DFT results

We ran r2SCAN+U on CuRbO2 (space group Cmcm, #63) and found that its crystal density is 3.87 g/cm3 and its decomposition energy ΔE_d (compound minus competing phases) is -32 meV per atom.
When ordered Mg0.2Hg0.8S (space group I-4m2, #119) is calculated with r2SCAN+rVV10, the net magnetization is 0.00 μ_B/atom.
When ZrBi6O12 (space group P1, #1) is calculated with G₀W₀@r2SCAN, the electron energy at the onset of rapid impact ionization from G0W0 is 6.82 eV, the G0W0 onset of fast hole-initiated impact ionisation is 4.6 eV, the G_0W_0 lifetime τ_e at E − E_CBM = 15 eV is 1.03 fs and the calculated G₀W₀ QP energy gap taken as input to the ionization rates is 2.82 eV.
We ran DFT (r2SCAN) on scandium monocarbide (space group Pnma, #62) and found that its crystal density is 3.81 g/cm3, its decomposition energy ΔE_d (compound minus competing phases) is 8 meV per atom, its cohesive energy per atom is 6.41 eV/atom and its electronic density of states at the Fermi level N(E_F) is 0.27 per eV per atom. As measured, ScC (hexagonal) has a density of 3.577 g/cm³ (X-ray).
We ran DFT (r2SCAN) on CuCoHf2Ge2 (space group P3m1, #156) and found that its bulk modulus K is 155 GPa.
We ran r2SCAN+rVV10 on MnP-type palladium monogermanide (001) (space group Pnma, #62) and found that its work function is 4.67 eV.
We ran r2SCAN+U on NiAs2O4 (space group P42/mbc, #135) and found that its maximum on-site magnetic moment is 1.70 μB, its saturation magnetization is 0.00 T and its min(E_non-FM) − E_FM is -7 meV per magnetic atom.
We ran a fit to the RPA's screening (on r2SCAN's bands) on MgCdTe2 (space group P-4m2) and found that its inverse range of the dielectric screening is 1.10 Å⁻¹.
We ran r2SCAN+rVV10 on ScTe2 (space group P-3m1) and found that its volume is 30.2 Å^3/atom.
We ran Boltzmann equation in r2SCAN+U on VNaO2 (space group R-3m, #166) (temperature: 300) (remark: without scattering by spins) and found that its κ_l,avg (300 K, phonon BTE, r2SCAN+U) is 11.96 W/mK, its lowest directional κ_L at 300 K (r2SCAN+U, phonon BTE) is 7.63 W/mK and its ratio of maximum to minimum directional lattice thermal conductivity at 300 K from the Boltzmann transport equation with r2SCAN+U is 1.86.
When Hg2MgS3 (space group Imm2, #44) (temperature: 600, bands: hse06, carriers: electrons, doping: 19) is calculated with strained cells' stresses (r2SCAN+rVV10), the longitudinal elastic modulus (AMSET input) is 82 GPa.
When Ga2Ni3Zr (space group P63/mmc, #194) is calculated with r2SCAN, from the optical spectrum, the conduction-electron plasma energy is 3.63 eV.